* CoZnTe2 (space group P-4m2): GGA-PBEsol D_calc 6.190 g/cc, mean distance to the closest neighbouring atom 2.517 angstrom, lattice constant a 4.160 angstrom, lattice parameter c 5.882 angstrom, average nearest-neighbor distance at the 4-coordinate Co site 2.486 angstrom
* AuAlSb4O12 (space group P2/m): GGA-PBE D_calc 6.691 g/cc, mean distance to the closest neighbouring atom 2.029 angstrom, lattice constant a 4.572 angstrom, b 9.342 angstrom, lattice parameter c 5.247 angstrom, β angle of the conventional unit cell 90.35 degrees
* SbB3N4 (space group Pmm2): rev-vdW-DF2 D_calc 3.271 g/cc, mean distance to the closest neighbouring atom 1.486 angstrom, lattice constant a 2.641 angstrom, b 6.529 angstrom, lattice parameter c 6.190 angstrom, average nearest-neighbor distance at the 3-coordinate Sb site 2.254 angstrom
* CoAl2Cu (space group P-6m2): GGA-PBE D_calc 5.614 g/cc, mean distance to the closest neighbouring atom 2.504 angstrom, lattice constant a 2.743 angstrom, lattice parameter c 8.010 angstrom, average nearest-neighbor distance at the 12-coordinate Al site 2.648 angstrom